First-principles data

Q: What does HSE06 give for the (110) surface plane of ScAg₂Zn in P4mm (7.0-Å-thick slab)?
A: The electron work function is 3.77 eV.

Q: What does r²SCAN give for the (11-20) surface plane of ordered In₀.₅Al₀.₅As₀.₂₅Sb₀.₇₅ in P3m1 (4.4-Å-thick slab)?
A: The conduction band minimum below the vacuum level is 3.67 eV.

Q: What does r2SCAN+D3(BJ)-ATM+SOC give for the (110) surface plane of TaRu₅Si₄ in P4/mmm (4.1-Å-thick slab)?
A: The near-Fermi-level density of states (DOS, window half-width ≈ 0.2 eV) is 0.788 states/eV per atom.

Q: What does r2SCAN+D3(BJ) give for HfNb2Te6 in C2/m?
A: The ΔE_f is -0.65 eV/atom.

Task: estimate the PET-OMat-S (machine-learned potential) result for the (11-20) surface plane of NiCu₂Al in R3m (5.2-Å-thick slab).
Answer: surface energy σ 1.53 J/m2

Q: What does r2SCAN+D3(BJ)-ATM+SOC give for a Mo-on-vanadium substitution (site 1 of 2) in ordered Hf₀.₅Ti₂.₅VN₂ in Pm (25% Mo doping)?
A: The near-Fermi-level density of states (DOS, window half-width ≈ 0.4 eV) is 0.518 states/eV per atom.

Task: estimate the LDA result for Ag2CuSn in Pmmn.
Answer: near-Fermi-level density of states (DOS, window half-width ≈ 0.4 eV) 0.275 states/eV per atom

Task: estimate the PBE0 result for a neutral Ga monovacancy in ordered In₀.₂₅Ga₀.₂₅Al₀.₅P in R3m (cell size N_atoms = 32) (remark: doubtful: the moment doesn't fit the electron count, so bands are partly filled on this k-mesh).
Answer: calculated maximum gap around the Fermi energy 0.970 eV, calculated gap between the highest occupied and lowest unoccupied levels 0.000 eV, total magnetic moment per cell 1.5 μ_B and largest local magnetic moment (spin contribution) 0.316 μ_B